[the study of doping limits (r2SCAN+rVV10, against HSE06's band edges)] chalcopyrite LiGaTe2 (space group #122): n-type Fermi-level limit below EC = 0.90 eV
[the study of doping limits (r2SCAN+rVV10, against HSE06's band edges)] PbHfO4 (space group Cmmm): n-type Fermi-level limit below EC = -0.54 eV